Compound; Symmetry; System; Theory; Remark; Result
zinc-blende boron phosphide; F-43m, no. 216; As at the B position (As_B); DFT-HSE06; -; "nearest-neighbour As–P distance, charge state +1 2.24 angstrom; off-center distance of the As dopant, charge state +1 0.03 angstrom; nearest-neighbour As–P distance, charge state 0 2.25 angstrom; off-center distance of the As dopant, charge state 0 0.09 angstrom"
the aqueous equilibrium [MoO2F2(H2O)2] + HF ⇌ [MoOF3(OH)(H2O)] + H2O; -; -; ωB97M-V/SMD//B3LYP-D4 with 12 explicit outer waters plus a DLPNO-CCSD(T) correction found without them; "not checked against measurements, and ωB97M-V/SMD's mean absolute error on binding constants is 1.8 log units; a species often fell apart among outer waters"; decimal logarithm of the equilibrium constant K at 25 °C -13.5
VC; Fm-3m; H trapped at a vacancy of C, H next to 6 V; DFT-r2SCAN; run without spin, though r2SCAN would give the crystal moments; "partial charge on hydrogen from Bader analysis -0.62 e; H Bader volume 6.2 Å^3"
amorphous InGaZnO₄; -; "O atom (neighbours Zn at 1.98 Å (which has 5 O), Zn at 2.09 Å (4 O), In at 2.14 Å (4 O), In at 2.36 Å (3 O); 3.03 Å from the defect) at an O vacancy holding one H (charge -1; as H on metal; the missing O was bonded to 2 In, 1 Ga and 1 Zn; nearest metals Zn at 1.6 Å, Ga at 2.2 Å, In at 2.4 Å, Ga at 3.1 Å and In at 3.3 Å)"; r2SCAN ΔSCF; "not checked against measurements; a learned potential made the glass; metals trap two of the electrons, and in HSE06 such forms are almost never as stable as charge +1; without the cell's charged background, about 0.2 eV higher per unit of positive charge"; O 1s core-level shift (CLS) from the mean O binding energy in the pristine film -0.24 eV
amorphous gallium-zinc oxide (1:1 Ga:Zn); -; "Ga atom (bonded to 4 O; 2.98 Å from the defect) at an O vacancy (charge +2; the missing O was bonded to 1 Ga and 3 Zn; nearest metals Ga at 2.1 Å, Zn at 2.2 Å, Zn at 2.2 Å, Zn at 2.2 Å and Ga at 3.0 Å)"; LAK on r2SCAN geometries; "such values missed their lab check; a learned potential made the glass; includes a lasting rearrangement of the glass"; nuclear quadrupole coupling constant C_Q of ⁷¹Ga 12.0 MHz
ruthenium (Ru); Fm-3m, no. 225; Nb_Ru at the (111) intrinsic stacking fault, referenced to the corresponding site in the bulk crystal; RPBE on rescaled r2SCAN geometries (VASP); not checked against measurements; "relative energy of the site with local hexagonal stacking at a distance of 1.1 Å from the middle of the fault 0.159 eV; site energy at 3.2 Å from the fault center (cubic stacking) 0.032 eV; site energy at 5.4 Å from the fault center (cubic stacking) -0.043 eV"
perovskite BaTiO3 with 6 Sn for Ti in 8 formula units; -; one quasi-random cell, stress-free, space group P4mm, pseudocubic axes a ≤ b ≤ c; DFT-PBEsol; "not checked against measurements; includes local shifts around the defects"; "mean polar displacement Δ_Ti along a 0.000 angstrom; average polar displacement of Ti along b 0.000 angstrom; mean Ti polar displacement along the c axis 0.153 angstrom; polarization P from ionic displacements and formal charges 6.5 μC/cm²"
gaseous Co(CO)(NO)(N2); -; name: carbonyl(dinitrogen)(nitrosyl)cobalt; ωB97M-V//ωB97X-D3(BJ); "spin-contaminated; not a one-electron transition, so may not be a spectrum's first strong band"; "Co 3d weight in the hole orbital created by vertical ionization 93 %; Co 4s weight in the hole orbital created by vertical ionization 5 %; RMS radius of the vertically ionized orbital 0.8 angstrom"